Computed values

RhSr₂Rb₃O₆ (space group No. 12); r2SCAN shifted to the HSE06 gap; n(0): 2.25; optical dielectric constant: 5.07; 589 nm refractive index: 1.47; birefringence Δn at long wavelengths: 0.195; optical birefringence at 589 nm: 1.143; direct absorption edge (α = 1 μm⁻¹): 1.69 eV
Au₂Mg₃Y (space group No. 26); r²SCAN; Y 4d projected DOS at the Fermi level (states/eV per Y atom): 1.01; Au 5d projected DOS at the Fermi level (states/eV per Au atom): 0.052
Cu2MgSiS4 (space group I-42m); r²SCAN; energy offset between the first and second valence bands: 0.00 eV
BaMgSe₂O₈ (space group No. 148); r2SCAN shifted to the HSE06 gap; n(0): 1.73; optical dielectric constant: 3.01; 589 nm refractive index: 1.75; birefringence Δn at long wavelengths: 0.048; optical birefringence at 589 nm: 0.051; Abbe value: 57
SnZnAu₄Mg₂ (space group No. 166), Sn-119 Moessbauer spectrometry; r²SCAN; Sn IS vs. CaSnO₃ or SnO₂: 2.15 mm/s; Mössbauer quadrupole splitting of tin: -0.43 mm/s; principal EFG component V_zz at the Sn site: 5.20 ×10²¹ V/m²; Sn quadrupolar asymmetry parameter η_Q: 0.00
Sr2ScMg3Sn4 (space group P-4m2); r²SCAN; optical dielectric constant (real part, 633 nm): 7.3; imaginary dielectric function ε_2(633 nm): 17
CdLiKO₂ (space group No. 12); r²SCAN; Bader volume averaged over K sites: 19.8 Å³; Bader volume averaged over Li sites: 3.0 Å³; Bader volume averaged over Cd sites: 19.4 Å³; Bader volume averaged over O sites: 17.0 Å³
Ni₂Fe (space group No. 71); r²SCAN; principal EFG component V_zz at the Fe site: 1.53 ×10²¹ V/m²; Fe quadrupolar asymmetry parameter η_Q: 0.08; principal EFG component V_zz at the Ni site: -2.65 ×10²¹ V/m²; Ni quadrupolar asymmetry parameter η_Q: 0.56; absolute value of the nuclear quadrupole coupling constant of nickel: 10.4 MHz; highest Ni NQR frequency: 5.45 MHz
Pd₆ZrMg (space group No. 123); r²SCAN; zirconium 4d occupation number per atom: 2.8; centre of gravity of the occupied Zr 4d states with respect to the Fermi energy: -2.97 eV; palladium 4d occupation number per atom: 9.4; centre of gravity of the occupied Pd 4d states with respect to the Fermi energy: -2.70 eV
Au3Ge4 (space group C2/m); r²SCAN; Fermi-level DOS including spin-orbit effects: 0.32 per eV per atom
Ca₄Ge₅Si₂ (space group No. 10); r²SCAN; ħω_p (intraband, unscreened): 3.48 eV; unscreened plasma energy (minimum over polarisation directions): 3.12 eV; lowest plasmon frequency: 13.91 eV; solar energy absorption of an opaque layer: 47 %; T_vis of a 10 nm film: 26 %; hyperbolic bandwidth: 0.00 eV
CeLaS₂F₂ (space group No. 99); r²SCAN; magnetization M: 0.17 μ_B/atom
Zr2TiIn (space group C2/m); r²SCAN; Bader volume averaged over Zr sites: 20.2 Å³; Bader volume averaged over Ti sites: 17.0 Å³; Bader volume averaged over In sites: 28.2 Å³
ThNi2 (space group P6/mmm); r²SCAN; thorium 6d occupation number per atom: 3.0; centre of gravity of the occupied Th 6d states with respect to the Fermi energy: -2.75 eV; thorium 5f occupation number per atom: 0.5; centre of gravity of the occupied Th 5f states with respect to the Fermi energy: -1.98 eV; nickel 3d occupation number per atom: 8.8; centre of gravity of the occupied Ni 3d states with respect to the Fermi energy: -2.07 eV
MgLiNa₂H₅ (space group No. 36); r2SCAN shifted to the HSE06 gap; refractive index n_a at 589 nm: 1.80; b-axis refractive index at 589 nm: 1.79; real part of the refractive index for E ∥ c at 589 nm: 1.81
GaLa₂Si₂ (space group No. 71); r²SCAN; absolute value of the nuclear quadrupole coupling constant of gallium: 34.8 MHz; highest Ga NQR frequency: 17.4 MHz; principal EFG component V_zz at the Si site: -3.68 ×10²¹ V/m²; Si quadrupolar asymmetry parameter η_Q: 0.66